{"formula": "LuAlB2O6", "sg": "R-3, rhombohedral", "xc": "PBEsol", "lattice constant a [angstrom]": 4.681, "c-axis lattice parameter [angstrom]": 14.99, "ρ_calc [g/cc]": 5.594, "mean nearest-neighbour distance [angstrom]": 1.522}
{"formula": "Cu6TaVTe8", "sg": "P-4m2, tetragonal", "xc": "r2SCAN", "lattice constant a [angstrom]": 8.394, "c-axis lattice parameter [angstrom]": 5.934, "ρ_calc [g/cc]": 6.489, "mean nearest-neighbour distance [angstrom]": 2.579}
{"formula": "La5Sb3", "sg": "P63/mcm", "measured": "a = 9.42, c = 6.62 Å (D8_8)", "xc": "PBEsol", "lattice constant a [angstrom]": 9.445, "c-axis lattice parameter [angstrom]": 6.538, "ρ_calc [g/cc]": 6.969, "mean nearest-neighbour distance [angstrom]": 3.216}
{"formula": "In3Te4", "sg": "R-3m, rhombohedral", "case": "uniaxial strain ε = +1.6% along [1-100]", "measured": "unstrained In3Te4 (hR7, R-3m): a = 4.27, c = 40.9 Å", "xc": "r2SCAN+D3(BJ)", "lattice constant a [angstrom]": 4.317, "c-axis lattice parameter [angstrom]": 41.04, "ρ_calc [g/cc]": 6.497, "mean nearest-neighbour distance [angstrom]": 2.933, "shortest Te–X distance (X in the first shell) [angstrom]": 2.867, "d_max from Te to its first coordination shell [angstrom]": 3.267}